First-principles data

formula & space group & theory & remark & energy of mixing from ZrPt8 and ZrNi8 in the I4/mmm structure [meV/atom] \\
\hline
orthorhombic Ni6Pt2Zr & Immm & N12 & doubtful: it includes the strain energy of another functional's geometry & -37.20 \\